(224̄1) twin boundary of TaN with the WC structure | LAK + Landauer transport (remark: the same calculation in r2SCAN missed its lab check on pure metals' clean boundaries; sensitive to the cell, as the crystal has few channels) | AR: 70.6 fΩ m² | average electron reflection coefficient: 66.7 % | specific Landauer conductance (per unit area): 0.009449 ×10¹⁵ S/m²
the Σ13 (001) twist grain boundary in fcc Ir | LAK + Landauer transport (remark: the same calculation in r2SCAN missed its lab check) | AR: 0.648 fΩ m² | average electron reflection coefficient: 56.4 % | specific Landauer conductance (per unit area): 0.8696 ×10¹⁵ S/m²